{"formula": "InSb3O6", "sg": "P21/c", "xc": "r2SCAN+rVV10", "ΔE_f [eV atom⁻¹]": -1.5}
{"formula": "Ag2GaAlSe4", "sg": "I-4", "xc": "r²SCAN", "ΔE_f [eV atom⁻¹]": -0.6}